Computed values

monoclinic NaAc<sub>2</sub>MnO<sub>6</sub> in P2<sub>1</sub>/c, no. 14 was studied in r²SCAN+U, where its Mn-3d N(E<sub>F</sub>) per eV per Mn atom equals 0.50, its Ac-6d N(E<sub>F</sub>) per eV per Ac atom equals 0.053, its Ac-5f N(E<sub>F</sub>) per eV per Ac atom equals 0.056 and its O-2p N(E<sub>F</sub>) per eV per O atom equals 0.92.

monoclinic V<sub>3</sub>Pd<sub>7</sub> in C2/m, no. 12 was studied in r2SCAN, where its V-3d N(E<sub>F</sub>) per eV per V atom equals 1.52 and its Pd-4d N(E<sub>F</sub>) per eV per Pd atom equals 0.33.

monoclinic La<sub>3</sub>Zn<sub>4</sub>Al<sub>2</sub> in C2/m, no. 12 was studied in r2SCAN, where its La-5d N(E<sub>F</sub>) per eV per La atom equals 1.04, its La-4f N(E<sub>F</sub>) per eV per La atom equals 0.078, its Zn-3d N(E<sub>F</sub>) per eV per Zn atom equals 0.013 and its Al-3p N(E<sub>F</sub>) per eV per Al atom equals 0.36.

triclinic C<sub>18</sub>H<sub>12</sub>CuS<sub>12</sub> in P-1, no. 2 was studied in r²SCAN+rVV10, where its Cu-3d N(E<sub>F</sub>) per eV per Cu atom equals 0.029, its C-2p N(E<sub>F</sub>) per eV per C atom equals 0.052, its H-1s N(E<sub>F</sub>) per eV per H atom equals 0.003 and its S-3p N(E<sub>F</sub>) per eV per S atom equals 0.14.

Within r2SCAN, cubic MoMnCo<sub>2</sub> in Fm-3m, no. 225 is found to have a Mo-4d N(E<sub>F</sub>) per eV per Mo atom of 0.53, a Mn-3d N(E<sub>F</sub>) per eV per Mn atom of 0.22 and a Co-3d N(E<sub>F</sub>) per eV per Co atom of 0.16.

Within r2SCAN, PdPt4Au2 in Cmmm is found to have a Pd-4d N(E<sub>F</sub>) per eV per Pd atom of 1.45, a Pt-5d N(E<sub>F</sub>) per eV per Pt atom of 1.44 and an Au-5d N(E<sub>F</sub>) per eV per Au atom of 0.13.

Within r2SCAN, HfNiIrGa in F-43m is found to have a Hf-5d N(E<sub>F</sub>) per eV per Hf atom of 0.12, a Ni-3d N(E<sub>F</sub>) per eV per Ni atom of 0.25, an Ir-5d N(E<sub>F</sub>) per eV per Ir atom of 0.13, a Ga-4s N(E<sub>F</sub>) per eV per Ga atom of 0.012 and a Ga-4p N(E<sub>F</sub>) per eV per Ga atom of 0.068.

monoclinic Sc<sub>3</sub>MgRh in C2/m, no. 12 was studied in r2SCAN, where its Sc-3d N(E<sub>F</sub>) per eV per Sc atom equals 0.73 and its Rh-4d N(E<sub>F</sub>) per eV per Rh atom equals 0.36.

Within r2SCAN, orthorhombic Zr<sub>8</sub>Co<sub>3</sub>Au in C222, no. 21 is found to have a Zr-4d N(E<sub>F</sub>) per eV per Zr atom of 1.14, a Co-3d N(E<sub>F</sub>) per eV per Co atom of 0.80 and an Au-5d N(E<sub>F</sub>) per eV per Au atom of 0.096.

Within r2SCAN, rhombohedral Mg<sub>2</sub>CuAu<sub>4</sub>Sn in R-3m, no. 166 is found to have a Cu-3d N(E<sub>F</sub>) per eV per Cu atom of 0.098, an Au-5d N(E<sub>F</sub>) per eV per Au atom of 0.058, a Sn-5s N(E<sub>F</sub>) per eV per Sn atom of 0.079 and a Sn-5p N(E<sub>F</sub>) per eV per Sn atom of 0.44.

monoclinic Y<sub>4</sub>AuSe<sub>2</sub>S in P2/m, no. 10 was studied in r2SCAN, where its Y-4d N(E<sub>F</sub>) per eV per Y atom equals 0.82, its Au-5d N(E<sub>F</sub>) per eV per Au atom equals 0.067, its Se-4p N(E<sub>F</sub>) per eV per Se atom equals 0.11 and its S-3p N(E<sub>F</sub>) per eV per S atom equals 0.057.

La8SnBi4Te3 in R-3m was studied in r²SCAN+rVV10, where its Te-5s N(E<sub>F</sub>) per eV per Te atom equals 0.002 and its Te-5p N(E<sub>F</sub>) per eV per Te atom equals 0.045.

monoclinic Zr<sub>2</sub>Se<sub>2</sub>S in C2/m, no. 12 was studied in r2SCAN, where its Zr-4d N(E<sub>F</sub>) per eV per Zr atom equals 1.02, its Se-4p N(E<sub>F</sub>) per eV per Se atom equals 0.13 and its S-3p N(E<sub>F</sub>) per eV per S atom equals 0.091.

Within r2SCAN, orthorhombic Pt<sub>2</sub>InAl in Pmmm, no. 47 is found to have a Pt-5d N(E<sub>F</sub>) per eV per Pt atom of 0.20, an In-5s N(E<sub>F</sub>) per eV per In atom of 0.057, an In-5p N(E<sub>F</sub>) per eV per In atom of 0.24 and an Al-3p N(E<sub>F</sub>) per eV per Al atom of 0.16.

Within r2SCAN, orthorhombic WFe<sub>4</sub>Ge in Imma, no. 74 is found to have a W-5d N(E<sub>F</sub>) per eV per W atom of 0.61, a Fe-3d N(E<sub>F</sub>) per eV per Fe atom of 0.48, a Ge-4s N(E<sub>F</sub>) per eV per Ge atom of 0.024 and a Ge-4p N(E<sub>F</sub>) per eV per Ge atom of 0.12.

Within r2SCAN, Sc2Co2Sn in Immm is found to have a Sc-3d N(E<sub>F</sub>) per eV per Sc atom of 0.38, a Co-3d N(E<sub>F</sub>) per eV per Co atom of 0.46, a Sn-5s N(E<sub>F</sub>) per eV per Sn atom of 0.016 and a Sn-5p N(E<sub>F</sub>) per eV per Sn atom of 0.28.